Computed values

DFT-r2SCAN gives NaBC7 (#25) a volume of 11.2 Å³/atom.

HSEsol predicts that Cs8Ta7ReSi8S40 (#1) has an energy of formation of -1.07 eV/atom.

DFT-r2SCAN predicts that Nb11RuSi24 (#5) has a calculated band gap of 0.00 eV.

DFT-r2SCAN predicts that LiGdMg6Ga8Al8O32 (#1) has a bulk modulus of 195 GPa.

HSEsol predicts that AuIn18Sb5S36 (Pm) has a density of 4.85 g/cm³.

DFT-r2SCAN gives chalcopyrite zinc silicon diphosphide an energy of formation of -0.40 eV/atom. As measured, it has a formation enthalpy of -123.9 kJ/mol.

HSEsol gives Ca6N2Te3 (#167) a calculated band gap of 2.82 eV.

DFT-r2SCAN gives Rh6InAl4Sn (#47) a volume of 14.3 Å³/atom.

r²SCAN+rVV10 predicts that Li2BaBi4O12 (#12) has a density of 7.01 g/cm³ and a cohesive energy of 4.08 eV/atom.

DFT-r2SCAN predicts that Ag12Mo4O17 (P2/m) has a bulk modulus of 70 GPa.

DFT-r2SCAN predicts that Sc8Co12ZnSi3 (#164) (remark: the magnetic order is undecided) has a net moment of 0.00 μB/atom.

DFT-r2SCAN gives BaHfAs2 (#166) a shear modulus of 43 GPa and a Young's modulus of 108 GPa.

DFT-r2SCAN gives BaPbTi2O6 (#107) a density of 6.83 g/cm³, an energy above competing phases of 4 meV/atom and a cohesive energy of 6.08 eV/atom.

DFT-r2SCAN gives Na11CuC12O12N12 (#5) an energy of formation of -1.05 eV/atom.

RPBE gives the (110) surface of Mo3P (I-42m) an adsorption energy of N by RPBE of -0.27 eV.

DFT-HSE06 predicts that Ba6Cd2As2S5 (#166) has a calculated band gap of 1.46 eV.

r²SCAN+rVV10 predicts that a (001) slab of trinickel boride (Ni3B) (#62) (non-spin-polarized) has a surface energy of 2.90 J/m2.

r²SCAN+U predicts that BiCoO4 (#13) has a density of 8.47 g/cm³.

DFT-r2SCAN predicts that a (001) slab of HfMoN (#129) has a work function of 2.95 eV.

DFT-r2SCAN gives Zr8B5AsN4 (#194) (rich: N) a surface energy of the lowest termination of the easiest face at the N-rich limit of 1.82 J/m² and a work function of the lowest termination of the easiest face at the N-rich limit of 5.65 eV.

r²SCAN+U with independent particles and r²SCAN+U's gap, where absorption reaches 1 per μm predicts that Tl2Ba5Mn5(SO4)12 (#3) (gap: own, wavelength: 589, thickness: 500) (remark: 1.23 eV above the gap) has a photon energy at which absorption reaches 1 per μm of 3.19 eV.

DFT-r2SCAN gives Mg3Cu2Al (#227) a density of 3.81 g/cm³, an energy above competing phases of -20 meV/atom, a cohesive energy of 2.95 eV/atom and a states at Fermi level of 0.24 per eV per atom.

r²SCAN+rVV10 gives EuMgHg10Se4S8 (#1) a calculated band gap of 0.00 eV.

DFT-r2SCAN gives pyrite-type silicon dioxide an energy of formation of -2.48 eV/atom. Experiment gives SiO2 (phase not stated) a formation enthalpy of -910.9 kJ/mol (298 K).